Simulation summary

According to r²SCAN, YFe3Co2 (space group P6/mmm) has a ħω_p of 4.47 eV, a root-mean-square Fermi velocity of 4.53 ×10⁵ m/s, a figure of merit ρ_0λ of 13.3 ×10⁻¹⁶ Ω m², a lowest Drude plasma frequency of 4.24 eV, a maximum plasma frequency of 4.90 eV and a figure of merit ρλ along the optimal transport axis of 11.1 ×10⁻¹⁶ Ω m².
According to r²SCAN, AuZn (space group P2_13) has a R(450 nm) of 73 %, a R(550 nm) of 72 %, a R(633 nm) of 72 % and a R(650 nm) of 72 %.
According to r²SCAN+rVV10, Mn(SCN)2 (manganese thiocyanate) (space group C2/m) has an EFG V_zz (Mn) of -10.4 ×10²¹ V/m², a quadrupole asymmetry parameter for manganese of 0.01, a magnitude of the Mn quadrupole coupling constant of 82.9 MHz, a highest nuclear quadrupole resonance frequency of manganese of 24.9 MHz, an EFG V_zz (C) of -3.22 ×10²¹ V/m² and a quadrupole asymmetry parameter for carbon of 0.00.
According to r²SCAN+U, NiGaAlO4 (space group Imma) has an effective electron mass in the a direction of 0.32 m_e, a m_e*[001] of 0.35 m_e and an electron effective mass along the b axis of 0.39 m_e.
According to r²SCAN, Ca2Pd4P3 (space group I-4m2) has an EFG V_zz (Ca) of 0.81 ×10²¹ V/m², a quadrupole asymmetry parameter for calcium of 0.66, a magnitude of the Ca quadrupole coupling constant of 0.800 MHz and a highest nuclear quadrupole resonance frequency of calcium of 0.164 MHz.
At the r²SCAN level, Ba2PbOs3O12 (space group Cm) shows an atomic volume of 14.4 Å³/atom.
According to r²SCAN+rVV10, Ba3In2As4 (space group C2/c) has a ΔE_f of -1.08 eV per atom.
According to r²SCAN, TiNiGa (space group P6_3/mmc) has a rigidity modulus of 73.3 GPa, a Young's modulus E of 190 GPa, a Poisson's ratio σ of 0.30, a density ρ of 7.19 g/cm³, a bulk modulus of 151 GPa and a universal anisotropy index A^U of 0.25.
At the r²SCAN level, TaB3 (space group C2/m) shows a 5d-projected electron count per Ta site in the occupied bands of 3.9, an occupied Ta 5d band centre relative to E_F of -4.74 eV, a 2p-projected electron count per B site in the occupied bands of 2.5 and an occupied B 2p band centre relative to E_F of -6.51 eV.
At the r²SCAN shifted to the HSE06 gap level, CsInMo2O8 (space group P-3m1) shows an ordinary-ray index of refraction at a wavelength of 589 nm of 1.80 and a refractive index n in the crystallographic c direction at λ = 589 nm of 1.83.
At the r²SCAN+rVV10 level, CsAs4O6Br (space group P6/mmm) shows an atomic volume of 19.0 Å³/atom.
At the r²SCAN level, V2NiAl (space group P4/mmm) shows a maximum local spin magnetic moment μ_spin within a sphere of 1.02 Bohr magnetons and an E(best non-AM order) − E(best AM order) of -2.7 meV per magnetic atom.
According to r²SCAN+U+rVV10 shifted to the HSE06 gap, TlMnSn2Cl8 (space group P-1) has a computed absorption onset energy minus bandgap of 0.17 eV, a photon energy at which the direct absorption coefficient reaches 10 μm⁻¹ of 2.46 eV, an α_direct at λ = 589 nm of 8.1 per μm and a photovoltaic efficiency limit of a 0.5 μm film from direct optical transitions of 26.8 %.
According to r²SCAN+rVV10, SrLa2Bi9 (space group P4/mmm) has a Fermi-level density of states of 0.55 per eV per atom.
At the r²SCAN level, TbCu2In (space group Fm-3m) shows a PDOS(E_F) of terbium 5d orbitals per eV per atom of Tb of 0.63, a PDOS(E_F) of copper 3d orbitals per eV per atom of Cu of 0.086, a PDOS(E_F) of indium 5s orbitals per eV per atom of In of 0.014 and a PDOS(E_F) of indium 5p orbitals per eV per atom of In of 0.33.
According to r²SCAN, WRuRhPt (space group Pmmm) has a ⟨q_Bader⟩(W) of 1.14 e, a ⟨q_Bader⟩(Ru) of -0.09 e, a ⟨q_Bader⟩(Rh) of -0.28 e and a ⟨q_Bader⟩(Pt) of -0.76 e.